| Compound | Symmetry | Functional | ΔH_mix relative to CuAlSe2 (I-42d) and CuGaSe2 (I-42d) [meV atom⁻¹] |
|---|---|---|---|
| Cu2AlGaSe4 | I-4, No. 82 | r2SCAN | 1.247 |